C15H14N3O2Pd [P-1] was studied in r²SCAN+rVV10, where its electron effective mass m* equals 10.00 m₀.